According to rVV10, PtTe2 in C2/m, #12 has a lattice constant a of 7.009 Å, a lattice constant b of 4.045 Å, a lattice constant c of 6.396 Å, a density of 8.835 g/cm³, a mean distance to the nearest neighbour of 2.743 Å and a β of the conventional cell of 111.0 °. Experiment gives PtTe2 (CdI2 type, P-3m1) a density of 9.8 g/cm³ (single crystal, slightly Pt-deficient, trace S, hydrostatic weighing).
At the HSE06 level, the (010) surface of Cd3Hg2S2Te3 in Cm, #8 (4.4 Å film) shows a theoretical band gap of 2.50 eV.
At the r2SCAN+rVV10 level, a neutral Ti vacancy in Zn2TiO4 in Fd-3m (28-atom cell) shows a net spin moment of the cell of 4 μB and a largest spin moment on one atom of 0.695 μB.
According to evGW0@r2SCAN, Rb2CdNiF6 in Fm-3m, #225 (remark: not the ground state) has a theoretical widest gap near the Fermi level of 6.338 eV and a theoretical gap between filled and empty levels of 6.338 eV.
According to HSE06, the (100) surface of CoCrAs2 in Pmn21, #31 (6.9 Å film) has a density of states within about 0.4 eV of the Fermi level of 0.318 states/eV per atom, a spin polarisation near the Fermi level of 5.82 % and a largest spin moment on one atom of 3.397 μB.
At the r2SCAN+rVV10 level, a Si substitutional on Sb in Cs4Au2AsSb in Amm2, #38 (1 in 4) shows a net spin moment of the cell of 1 μB and a largest spin moment on one atom of 0.222 μB.
At the r2SCAN level, the (110) surface of TiTaMoRh in F-43m, #216 (4.4 Å film) shows a density of states within about 0.2 eV of the Fermi level of 0.710 states/eV per atom.
According to HSE06, InAl3P4 in Cm, #8 has a theoretical smallest direct gap of 2.535 eV.
According to rVV10, a sheet of TaPt2S3Se3 in Cm (1 layer) has a cleavage energy of 0.47 J/m².
According to PBEsol, an Y substitutional on La (9-fold site) in La4NiGa3 in Pmm2, #25 (1 in 16) has a substitution energy of -0.18 eV.
At the PBEsol+DMFT level, an Au substitutional on Zn in Ti2CoZn in P4/mmm, #123 (1 in 8) shows a largest lasting moment of a d shell in the paramagnet of 0.574 μB and a largest instantaneous moment of a d shell of 1.690 μB.
At the r2SCAN level, the (110) surface of Ta3Ru2Al in P4/mmm, #123 (8.4 Å film) shows a mean distance to the nearest neighbour of 2.642 Å, a distance between the film's outermost nuclei of 6.848 Å and a shortest distance between two atoms of 2.527 Å.
According to HSE06, the (10-11) surface of Nb6Ru7 in R-3m (8.7 Å film) has a work function of 3.99 eV.
According to LDA (VWN), a Pb substitutional on Ag in Pt3Ag in I4/mmm, #139 (20% Pb) has a density of states within about 0.4 eV of the Fermi level of 1.099 states/eV per atom.
At the r2SCAN level, a Cs substitutional on Ba in BaMgLaRuO6 in I-4, #82 (1 in 4) (remark: not the ground state) shows a net spin moment of the cell of 11 μB and a largest spin moment on one atom of 1.587 μB.
At the PET-OMat-S (machine-learned potential) level, the (001) surface of MgMnF4 in C2/c, #15 (3.6 Å film) shows a surface energy of 0.46 J/m².